Calculated properties

tetragonal In2GaSn3 intermetallic (I-4m2, No. 119) by r2SCAN → volume per atom 26.0 Å³ per atom